First-principles data

In-Ga-Zn oxide (amorphous, 4:1:1 metal atomic ratio), In atom (neighbours O at 2.13, 2.13, 2.18, 2.21 and 2.23 Å; H at 1.86 Å; nearest metal Ga at 3.13 Å; 1.86 Å from the defect) at an O vacancy with one H 4.1 Å away (charge -1; as H on metal; the missing O was bonded to 3 In and 1 Ga; the metals nearest to the vacant site are In at 1.6 Å, In at 1.7 Å, In at 2.5 Å, In at 3.3 Å and In at 3.4 Å) by HSE06 ΔSCF on r²SCAN geometries (remark: not checked against measurements; a learned potential made the glass; it may ionize in a larger cell; metals trap two of the electrons, and in HSE06 such forms are almost never as stable as charge +1; without the cell's charged background, about 0.2 eV higher per unit of positive charge) => ΔBE(In 3d) relative to the In mean in the defect-free film -0.25 eV
In-Ga-Zn oxide (amorphous, 5:1:3 metal atomic ratio), In atom (with a share of the trapped electrons; neighbours O at 2.13, 2.17, 2.31 and 2.51 Å; nearest metal In at 2.84 Å; 1.59 Å from the defect) at an O vacancy holding one H (charge -1; as H on metal; the missing O was bonded to 2 In and 2 Zn; nearest metals In at 1.6 Å, In at 2.0 Å, Zn at 2.1 Å, Zn at 3.2 Å and Zn at 3.5 Å) by LAK ΔSCF on r²SCAN geometries (remark: not checked against measurements; a learned potential made the glass; metals trap two of the electrons, and in HSE06 such forms are almost never as stable as charge +1; without the cell's charged background, about 0.2 eV higher per unit of positive charge) => ΔBE(In 3d) relative to the In mean in the defect-free film 0.02 eV